{"formula": "CuSbTe", "sg": "Pmn2_1, orthorhombic", "case": "with the lattice vectors of NiSbTe", "xc": "r2SCAN", "electron-phonon mass enhancement parameter λ": 0.661, "electron mean free path at 300 K [nm]": 6.081}
{"formula": "RhHfSi2", "sg": "Pmn2_1, orthorhombic", "case": "with the lattice vectors of HfNiSi2", "xc": "r2SCAN", "electron-phonon mass enhancement parameter λ": 0.621, "electron mean free path at 300 K [nm]": 3.721}
{"formula": "MoTa3", "sg": "Cmmm, orthorhombic", "xc": "PBEsol", "electron-phonon mass enhancement parameter λ": 0.617, "electron mean free path at 300 K [nm]": 5.522}
{"formula": "WTa3", "sg": "Cmcm, orthorhombic", "case": "with the lattice vectors of V3W", "xc": "r2SCAN", "electron-phonon mass enhancement parameter λ": 0.548, "electron mean free path at 300 K [nm]": 8.833}
{"formula": "Zr3HfCN3", "sg": "Amm2", "case": "on the lattice of Zr3NbCN3", "xc": "r2SCAN", "electron-phonon mass enhancement parameter λ": 0.545, "electron mean free path at 300 K [nm]": 7.240}
{"formula": "MgLu2Zn", "sg": "Fm-3m", "xc": "r2SCAN", "electron-phonon mass enhancement parameter λ": 0.357, "electron mean free path at 300 K [nm]": 4.831}
{"formula": "HfGe2", "sg": "Fddd", "case": "on the lattice of TiGe2", "xc": "PBEsol", "electron-phonon mass enhancement parameter λ": 0.294, "electron mean free path at 300 K [nm]": 14.73}
{"formula": "WTa3Si2", "sg": "Fmm2, orthorhombic", "xc": "PBEsol", "electron-phonon mass enhancement parameter λ": 0.605, "electron mean free path at 300 K [nm]": 3.011}
{"formula": "ruthenia", "sg": "P4_2/mnm, tetragonal", "case": "[110], [001] shear strain component = +3.6%", "xc": "PBEsol", "electron-phonon mass enhancement parameter λ": 0.857, "electron mean free path at 300 K [nm]": 4.322}
{"formula": "CuZnSi", "sg": "F-43m, cubic", "case": "with the lattice vectors of AuCuSi", "xc": "r2SCAN", "electron-phonon mass enhancement parameter λ": 0.432, "electron mean free path at 300 K [nm]": 11.45}
{"formula": "iridium(IV) oxide", "sg": "P4_2/mnm, tetragonal", "case": "ε_biax = -1.2% in the (110) plane", "xc": "PBEsol", "electron-phonon mass enhancement parameter λ": 0.156, "electron mean free path at 300 K [nm]": 16.67}
{"formula": "VNb4N5", "sg": "Amm2, orthorhombic", "xc": "PBEsol", "remark": "doubtful", "electron-phonon mass enhancement parameter λ": 0.108, "electron mean free path at 300 K [nm]": 15.93}